Simulation summary

Calculations on the (110) Cd₂SPo surface (#122) (4.4-Å-thick slab) with DFT-PBEsol yield a VBM depth below vacuum of 5.44 eV.
With DFT-PBEsol, we obtain for the (110) Hf₃ZrC₄ surface (#123) (11.6-Å-thick slab) an E_vac − E_F of 4.19 eV.
With DFT (LDA), we obtain for FeCo4Si3 (Cmmm) (remark: doubtful: the cell and its end members may not have kept one structure) an energy relative to the composition-weighted average of Fe₅Si₃ and Co₅Si₃ in their Cmmm forms of 18.41 meV/atom.
With vdW-DF3-opt1, we obtain for the (100) surface of Ag2SnS2Se (Cmc21) (12.2 Å film) an E_vac − E_CBM of 4.67 eV.